Simulation summary

Within AK13, sodium bismuth disulfide [#6] (remark: doubtful) is found to have an orientationally averaged effective hole mass (harmonic average) of 0.149 m₀.
Cd3AsBr3 [#6] was studied in r2SCAN+D3(BJ), where its orientationally averaged effective hole mass (harmonic average) equals 0.285 m₀.
chalcopyrite ZnSiSb2 was studied in DFT-r2SCAN, where its orientationally averaged effective hole mass (harmonic average) equals 0.124 m₀.
Li2TeI3Br3 [#8] was studied in rVV10, where its orientationally averaged effective hole mass (harmonic average) equals 0.888 m₀, its modulus of rigidity (Hill average) equals 7.20 GPa, its Hill Young's modulus E_H equals 18.66 GPa, its highest zone-center phonon frequency of the computed cell equals 257.1 cm⁻¹, its formation energy referenced to the P-31m phases of Li2TeI6 and Li2TeBr6 equals 7.349 meV per atom and its Poisson's ratio (Hill) equals 0.296.
Within mTASK, MgTiRhGa [#216] is found to have an orientationally averaged effective hole mass (harmonic average) of 0.802 m₀.
Within DFT-PBEsol, Be3MgS3Se [#156] is found to have an orientationally averaged effective hole mass (harmonic average) of 0.569 m₀, a modulus of rigidity (Hill average) of 37.36 GPa, a Hill Young's modulus E_H of 96.74 GPa, an elastic tensor component C11 of 135.3 GPa and an elastic tensor component C12 of 49.29 GPa.
LiCa2AgBr6 [#146] was studied in r2SCAN+D4 (remark: doubtful), where its orientationally averaged effective hole mass (harmonic average) equals 3.062 m₀.
Bi2STeBr2 [#156] was studied in DFT (LDA), where its orientationally averaged effective hole mass (harmonic average) equals 0.741 m₀, its modulus of rigidity (Hill average) equals 14.40 GPa, its Hill Young's modulus E_H equals 36.96 GPa, its elastic tensor component C11 equals 58.98 GPa and its elastic tensor component C12 equals 23.95 GPa.
BaSrCdAs2 [#36] was studied in TASK, where its orientationally averaged effective hole mass (harmonic average) equals 0.356 m₀.
Within DFT (LDA), ScAl2F9 [#164] (remark: doubtful) is found to have an orientationally averaged effective hole mass (harmonic average) of 2.620 m₀.
K2Li4BiSb [#25] was studied in PBEsol+D3(BJ) (remark: doubtful: it relaxed to a cell whose proportions differ from the given one's by over 8%), where its orientationally averaged effective hole mass (harmonic average) equals 0.264 m₀.
Within DFT (LDA), AlB2P2Sb [#156] is found to have an orientationally averaged effective hole mass (harmonic average) of 0.293 m₀.
Within mTASK, MgCdF4 [I41md] (remark: doubtful) is found to have an orientationally averaged effective hole mass (harmonic average) of 2.393 m₀.
ordered CdSi1.5Ge0.5O5 [#2] was studied in DFT-r2SCAN (remark: doubtful), where its orientationally averaged effective hole mass (harmonic average) equals 2.942 m₀.
VH4O2BrCl [#8] was studied in DFT-r2SCAN (remark: not the ground state), where its orientationally averaged effective hole mass (harmonic average) equals 3.859 m₀, its highest zone-center phonon frequency of the computed cell equals 3653 cm⁻¹ and its largest local spin magnetic moment μ_spin equals 2.410 μB.
Rb2ScGaBr6 [#148] was studied in DFT-PBEsol (remark: doubtful), where its orientationally averaged effective hole mass (harmonic average) equals 0.745 m₀.
Ba2Y2AgAuSe2Te4 [#38] was studied in WC, where its orientationally averaged effective hole mass (harmonic average) equals 0.284 m₀.
Within DFT-PBEsol, Mg2In2I3BrCl2 [Fmmm] is found to have an orientationally averaged effective hole mass (harmonic average) of 0.451 m₀, a modulus of rigidity (Hill average) of 15.53 GPa, a Hill Young's modulus E_H of 39.42 GPa, a highest zone-center phonon frequency of the computed cell of 362.5 cm⁻¹, a Poisson's ratio (Hill) of 0.269 and a polycrystalline longitudinal elastic wave velocity v_l of 3.343 km/s.
Within DFT-r2SCAN, Pb3Hf2SnO9 [#156] is found to have an orientationally averaged effective hole mass (harmonic average) of 0.952 m₀.
Cs2SnP2 [Ibam] was studied in DFT-r2SCAN, where its orientationally averaged effective hole mass (harmonic average) equals 1.111 m₀.
Within DFT-PBEsol, NaCuGaBO4 [#82] (remark: doubtful: the gap is so narrow that the bands may be inverted) is found to have an orientationally averaged effective hole mass (harmonic average) of 6.101 m₀.
Within DFT-r2SCAN, MgTiRhIn [#216] is found to have an orientationally averaged effective hole mass (harmonic average) of 0.878 m₀, a modulus of rigidity (Hill average) of 40.53 GPa, a Hill Young's modulus E_H of 110.2 GPa, an elastic tensor component C11 of 153.2 GPa and an elastic tensor component C12 of 118.3 GPa.
Within SCAN, Ba2Mg2P2O [#139] is found to have an orientationally averaged effective hole mass (harmonic average) of 0.695 m₀.
Fr2LuAgI5Br [#107] was studied in r2SCAN+SOC, where its orientationally averaged effective hole mass (harmonic average) equals 0.596 m₀ and its formation energy referenced to the Fm-3m phases of Fr2LuAgBr6 and Fr2LuAgI6 equals 4.193 meV per atom.
Within DFT-PBEsol, LiBSiS4 [I-4] is found to have an orientationally averaged effective hole mass (harmonic average) of 0.614 m₀, a modulus of rigidity (Hill average) of 24.95 GPa, a Hill Young's modulus E_H of 63.87 GPa, an elastic tensor component C11 of 82.72 GPa and an elastic tensor component C12 of 17.65 GPa.
Sc2BiSbSe4Te2 [Cm] was studied in DFT (LDA), where its orientationally averaged effective hole mass (harmonic average) equals 0.509 m₀.
LiLu2NbO6 [R3] was studied in DFT-PBEsol (remark: doubtful), where its orientationally averaged effective hole mass (harmonic average) equals 2.142 m₀.
Within rVV10, KHI2 [#15] is found to have an orientationally averaged effective hole mass (harmonic average) of 0.681 m₀, a modulus of rigidity (Hill average) of 3.11 GPa, a Hill Young's modulus E_H of 8.51 GPa, a Poisson's ratio (Hill) of 0.367 and a polycrystalline longitudinal elastic wave velocity v_l of 2.126 km/s.
Na2YScSe3S [Pm] was studied in r2SCAN+D3(BJ), where its orientationally averaged effective hole mass (harmonic average) equals 0.474 m₀.
CuAgAl2O4 [#187] (1:1 superlattice) was studied in WC (remark: doubtful), where its orientationally averaged effective hole mass (harmonic average) equals 7.725 m₀.
Within MVS, NbRhSi [#216] is found to have an orientationally averaged effective hole mass (harmonic average) of 0.415 m₀.
Within DFT-r2SCAN, stannite-type Ag2ZnGeS4 is found to have an orientationally averaged effective hole mass (harmonic average) of 0.399 m₀.